Computed values

According to PBEsol+DMFT, a film with its surfaces parallel to the (100) planes of CaFe$_2$SiP (about 8 Å thick, with Y for the outermost Ca) has a calculated bandgap energy of 0.00 eV.
At the HSE level, a (100) slab of Ir$_2$Pt in I4/mmm (8.2 Å film) shows a calculated bandgap energy of 0.00 eV.
According to HSE, ordered Li$_2$TlAlSe$_{1.5}$S$_{2.5}$ in P1 has a calculated bandgap energy of 2.72 eV.
According to OFR2, La$_3$AuAg$_3$ in Imm2 has a calculated bandgap energy of 0.00 eV.